InP (F-43m, No. 216), ordered alloy with Be substituting for 1 of 8 In atoms, In7BeP8 (F-43m), uncharged cell by r²SCAN (remark: good to about 1 Å³) → volume difference from the pure host crystal per beryllium atom -24.1 Å³